Simulation summary

NaTl2AlF6 [Fm-3m]; DFT (PBEsol); V/N 14 A^3/atom
K2CuO2 [I4/mmm], (100) surface, 7.7 Å film; HSE06 hybrid DFT; valence band maximum below the vacuum level 3.1 eV
rhombohedral SrCa8Pd6 [R-3, rhombohedral]; DFT (PBEsol); V/N 26 A^3/atom
cubic ScTaRuIr [F-43m, cubic], neutral V_Ta center, 32-atom supercell; HSE06 hybrid DFT; density of states within about 0.4 eV of the Fermi energy 0.470 states/eV per atom
tetragonal V4Pd5 [I4/mmm, tetragonal]; MEAM (force field) (remark: without LO-TO splitting); highest Γ-point phonon frequency 239 1/cm
MgHgS2 [Pmc21], (010) surface, 21.0 Å film; r2SCAN meta-GGA; E_surf 0.3 J m⁻²
monoclinic CsPdBr3 [C2/c, monoclinic], (110) face, 19.0 Å thick; DFT (PBEsol); EA 4.2 eV
monoclinic YScAlInN4 [P2/m, monoclinic], neutral Sc_Al center, 32-atom simulation cell, with respect to the elemental phases; MACE-MPA-0+D3(BJ) (machine-learned potential); formation energy -1.8 eV
orthorhombic ordered Sn0.0625Si0.4375Ge0.5 [Amm2, orthorhombic], neutral V_Si center (site 3 of 4), 48-atom simulation cell, with respect to the elemental phases; PET-OMat-S (machine-learned potential); formation energy 2.6 eV
orthorhombic MgCuSnS4 [Imma, orthorhombic], Bi_Mg center, 1 out of 4; HSE12; density of states within about 0.4 eV of the Fermi energy 0.317 states/eV per atom
tetragonal YLuCu4O8 [I-4, tetragonal]; DFT (PBEsol); density of states within about 0.4 eV of the Fermi energy 0.399 states/eV per atom; spin polarisation near the Fermi level 25.69 %; highest spin moment of any atom 0.228 Bohr magnetons; mixing enthalpy with respect to I41/a YCu2O4 and I41/a LuCu2O4 0.197 meV/atom
orthorhombic CdGaNO [Pca21, orthorhombic], (010) face, 13.8 Å thick; SOGGA (remark: doubtful: it includes the strain energy of another functional's geometry); E_surf 0.9 J m⁻²